At the r2SCAN+rVV10 level, the ordered Sn0.9375Si0.0625H4 (010) surface [#1] shows a surface energy of 0.09 J/m².